DFT results

| Crystal | Functional | Remark | Energy change on moving the defect from bulk RhAl to the boundary (negative if energetically favourable) [eV] |
|---|---|---|---|
| diffusion of the interstitial H along the Σ3 (111)[1-10] symmetric tilt grain boundary in CsCl-type RhAl | RPBE | not checked against measurements | -0.84 |